{"formula": "Gd2ZnTiO6", "sg": "P21/c", "xc": "Boltzmann equation in r2SCAN", "proportion of κ_L due to wave-like phonon tunnelling at 300 K (Boltzmann equation, r2SCAN) [%]": 13.92, "average phonon linewidth-to-frequency ratio at 300 K from the Boltzmann transport equation with r2SCAN [%]": 3.49}
{"formula": "antiperovskite Mg3SbN", "xc": "Boltzmann equation in r2SCAN+rVV10", "proportion of κ_L due to wave-like phonon tunnelling at 300 K (Boltzmann equation, r2SCAN) [%]": 3.26, "lattice thermal conductivity anisotropy ratio κ_max/κ_min at 300 K (BTE, r2SCAN)": 1.00, "minimum principal component of κ_ph(300 K) from the BTE at the r²SCAN level [W m-1 K-1]": 9.13, "average phonon linewidth-to-frequency ratio at 300 K from the Boltzmann transport equation with r2SCAN [%]": 1.36, "average κ_L at 300 K (BTE, r2SCAN) [W m-1 K-1]": 9.13}